First-principles data

[HSE06 hybrid DFT] W₂RuNi (Pmm2), under uniaxial strain of +2% in the [001] direction, other dimensions fixed: calculated band gap = 0.00 eV
[DD-r2SCANH+SOC] chalcopyrite ZnSnP2 (I-42d), +2.4% biaxial strain in the (100) plane: calculated band gap = 1.39 eV; vs measured: ZnSnP2 (chalcopyrite, I-42d): band gap 1.45 eV (300 K, direct, undoped)
[B3PW91] BaBiO₂Br (I4mm), constrained to the BaBiO₂I lattice: calculated band gap = 3.19 eV
[r2SCAN+rVV10] Cd₅Ag (P6̄m2): calculated band gap = 0.00 eV
[HSE06 hybrid DFT] CuAgHgSnS4 (I-4): calculated band gap = 0.87 eV
[HSE06 hybrid DFT] P₂Te₂O₇ (C2/m): calculated band gap = 2.65 eV
[PBE0+SOC] In₃GaAlAs₅ (R3m): calculated band gap = 1.10 eV
[HSE06 hybrid DFT] ordered Ba₀.₂₅Ca₀.₇₅S (Cmmm), +3% [001]/[100] shear strain: calculated band gap = 3.17 eV